Zn substituting for Fe (next to 6 Al and 2 Ga) in Fe4GaAl3 (Pmmm) (25% Zn) was studied in PBEsol, where its lattice constant a equals 2.942 Å, its lattice constant b equals 4.051 Å, its lattice constant c equals 8.118 Å, its mean distance from the doped site to its 8 nearest neighbours equals 2.564 Å and its change in volume per atom equals 4.866 %.
A Fe-on-Cr substitution in Ni<sub>2</sub>RhCr (P4/mmm) (1/8 substitution) was studied in PBEsol, where its lattice constant a equals 3.563 Å, its lattice constant c equals 3.621 Å, its mean distance from the doped site to its 12 nearest neighbours equals 2.541 Å and its change in volume per atom equals -0.138 %.
Within r2SCAN+D3(BJ), AlSCl (P21/m) is found to have a lattice constant a of 5.377 Å, a lattice constant b of 3.642 Å and a lattice constant c of 7.396 Å.
Zn<sub>3</sub>Ag<sub>2</sub>Au<sub>6</sub> (C2/m) was studied in r2SCAN (remark: doubtful: the k-mesh, or the interpolation on it, may be too coarse), where its lattice constant a equals 9.736 Å, its lattice constant b equals 3.587 Å and its lattice constant c equals 10.86 Å.
Within r2SCAN, a Zn-on-Al substitution (site 1 of 2) in TaAlBa<sub>2</sub>O<sub>6</sub> (R-3m) (1/4 substitution) is found to have a lattice constant a of 5.797 Å, a lattice constant c of 28.46 Å, a mean distance from the doped site to its 6 nearest neighbours of 2.087 Å and a change in volume per atom of 2.638 %.
Within r2SCAN, MoWC<sub>2</sub> (Imm2) is found to have a lattice constant a of 2.911 Å, a lattice constant b of 11.31 Å, a lattice constant c of 5.045 Å, a density of 12.15 g/cm³, a mean distance to the nearest neighbour of 2.191 Å and a shortest distance between two atoms of 2.187 Å.
Within r2SCAN, Hf substituting for Zr (site 1 of 3) in Zr10Si7 (P-31m) (1 in 30) is found to have a lattice constant a of 8.097 Å, a lattice constant c of 5.663 Å, a mean distance from the doped site to its 8 nearest neighbours of 2.847 Å and a change in volume per atom of -0.155 %.
Within r2SCAN, MgLa2FeO6 (R-3) is found to have a lattice constant a of 5.553 Å and a lattice constant c of 13.31 Å.
ZnCu<sub>2</sub>Au (I-4m2) was studied in r2SCAN, where its lattice constant a equals 3.777 Å, its lattice constant c equals 7.585 Å, its density equals 11.95 g/cm³, its mean distance to the nearest neighbour equals 2.671 Å and its shortest distance between two atoms equals 2.671 Å.
An Y-on-Nb substitution in 211 MAX phase AlNb<sub>2</sub>C (1/16 substitution) was studied in r2SCAN, where its lattice constant a equals 3.128 Å, its lattice constant c equals 14.05 Å, its mean distance from the doped site to its 3 nearest neighbours equals 2.374 Å and its change in volume per atom equals 2.207 %.
A film, in (001) orientation, of CoSe<sub>2</sub> (with a thickness of about 10 Å) was studied in PBEsol, where its lattice constant a equals 6.755 Å, its mean distance to the nearest neighbour equals 2.277 Å and its height between the outermost atoms equals 7.193 Å.
Ru2Ir2Co (Immm) was studied in PBEsol, where its lattice constant a equals 2.659 Å, its lattice constant b equals 3.727 Å, its lattice constant c equals 13.15 Å, its density equals 16.44 g/cm³, its mean distance to the nearest neighbour equals 2.534 Å and its mean distance from Ir to its 12 nearest neighbours equals 2.672 Å.
Within PBEsol, a (010) film of Tl4InI5 (about 10 Å thick) is found to have a lattice constant a of 4.857 Å, a lattice constant b of 24.28 Å, a mean distance to the nearest neighbour of 3.364 Å and a height between the outermost atoms of 6.795 Å.
CuNi<sub>3</sub>Co<sub>6</sub> (Amm2) was studied in r2SCAN, where its lattice constant a equals 4.032 Å, its lattice constant b equals 12.32 Å and its lattice constant c equals 4.318 Å.
Within r2SCAN, a Ti-on-vanadium substitution in VNiO<sub>4</sub> (Imma) (1/6 substitution) is found to have a lattice constant a of 5.707 Å, a lattice constant b of 6.152 Å, a lattice constant c of 6.604 Å, a mean distance from the doped site to its 6 nearest neighbours of 1.963 Å and a change in volume per atom of -1.054 %.
AlPu<sub>3</sub> (P4mm) was studied in PBEsol, where its lattice constant a equals 4.559 Å and its lattice constant c equals 3.757 Å.
A Cu-on-Pd substitution (site 3 of 7) in Pd<sub>13</sub>Fe<sub>3</sub> (Amm2) (1/26 substitution) was studied in r2SCAN, where its lattice constant a equals 7.700 Å, its lattice constant b equals 7.611 Å, its lattice constant c equals 7.897 Å, its mean distance from the doped site to its 12 nearest neighbours equals 2.725 Å and its change in volume per atom equals -0.670 %.
Within r2SCAN, an Al-on-Co substitution in CoCa<sub>2</sub>C<sub>2</sub>N<sub>2</sub> (Ibam) (1/4 substitution) is found to have a lattice constant a of 7.298 Å, a lattice constant b of 9.747 Å, a lattice constant c of 5.022 Å, a mean distance from the doped site to its 4 nearest neighbours of 2.001 Å and a change in volume per atom of 2.059 %.
Within r2SCAN, a P-on-Se substitution in a sheet of TeSe<sub>2</sub> (1/24 substitution) is found to have a lattice constant a of 3.939 Å, a height between the outermost atoms of 3.398 Å, a mean distance from the doped site to its 3 nearest neighbours of 2.632 Å and a change in area per atom of -0.801 %.
Within r2SCAN, a Bi-on-Ca substitution in CuCaSb (P6<sub>3</sub>/mmc) (1/8 substitution) is found to have a lattice constant a of 4.415 Å, a lattice constant c of 8.380 Å, a mean distance from the doped site to its 12 nearest neighbours of 3.308 Å and a change in volume per atom of 0.937 %.
An As-on-Se substitution (next to 3 Sn) in PtSnS<sub>3</sub>Se (Cm) (1/6 substitution) was studied in r2SCAN+D3(BJ), where its lattice constant a equals 13.14 Å, its lattice constant b equals 3.629 Å, its lattice constant c equals 12.59 Å, its mean distance from the doped site to its 3 nearest neighbours equals 2.691 Å and its change in volume per atom equals -0.692 %.
Within r2SCAN, Ni<sub>5</sub>Fe (P4/mmm) is found to have a lattice constant a of 2.476 Å, a lattice constant c of 10.50 Å, a density of 9.010 g/cm³, a mean distance to the nearest neighbour of 2.462 Å and a shortest distance between two atoms of 2.452 Å.
An Ag-on-Pd substitution (site 4 of 4) in In<sub>2</sub>Pd<sub>9</sub>Y (P4/mmm) (1/18 substitution) was studied in r2SCAN, where its lattice constant a equals 4.037 Å, its lattice constant c equals 12.15 Å, its mean distance from the doped site to its 12 nearest neighbours equals 2.885 Å and its change in volume per atom equals 0.632 %.
A Pd-on-Pt substitution in PtRh<sub>7</sub> (Fm-3m) (1/4 substitution) was studied in r2SCAN, where its lattice constant a equals 7.633 Å, its mean distance from the doped site to its 12 nearest neighbours equals 2.704 Å and its change in volume per atom equals -0.105 %.
Within r2SCAN, ZnMg<sub>2</sub>O<sub>3</sub> (P4/mmm) is found to have a lattice constant a of 2.988 Å and a lattice constant c of 12.67 Å.
AlGaMn (Amm2) was studied in PBEsol, where its lattice constant a equals 4.206 Å, its lattice constant b equals 5.225 Å and its lattice constant c equals 8.405 Å.
As substituting for N (site 1 of 2) in Ba2CN2BrI (Cm) (1 in 8) was studied in PBEsol, where its lattice constant a equals 10.39 Å, its lattice constant b equals 4.794 Å, its lattice constant c equals 8.214 Å, its mean distance from the doped site to its nearest neighbour equals 1.782 Å and its change in volume per atom equals 4.881 %.
A Cd-on-Mn substitution in Fe<sub>2</sub>Mn<sub>3</sub>Si<sub>3</sub> (P6<sub>3</sub>/mcm) (1/12 substitution) was studied in PBEsol, where its lattice constant a equals 6.699 Å, its lattice constant c equals 4.625 Å, its mean distance from the doped site to its 15 nearest neighbours equals 2.801 Å and its change in volume per atom equals 5.377 %.
Within r2SCAN+rVV10, Be substituting for Sb (site 1 of 2) in GeSb2Te4 (R3m) (1 in 8) is found to have a lattice constant a of 4.183 Å, a lattice constant c of 43.01 Å, a mean distance from the doped site to its 6 nearest neighbours of 3.034 Å and a change in volume per atom of -1.838 %.
Mg<sub>2</sub>GeO<sub>4</sub> (Imma) was studied in r2SCAN, where its lattice constant a equals 5.871 Å, its lattice constant b equals 5.891 Å and its lattice constant c equals 8.355 Å.
Within r2SCAN, an Ag-on-Mg substitution in YLaMg<sub>4</sub> (F-43m) (1/32 substitution) is found to have a lattice constant a of 8.644 Å, a mean distance from the doped site to its 6 nearest neighbours of 2.980 Å and a change in volume per atom of -0.885 %.
A Re-on-Ti substitution in B11 AuTi (P4/nmm) (1/16 substitution) was studied in r2SCAN, where its lattice constant a equals 3.325 Å, its lattice constant c equals 6.059 Å, its mean distance from the doped site to its 14 nearest neighbours equals 2.976 Å and its change in volume per atom equals -0.466 %.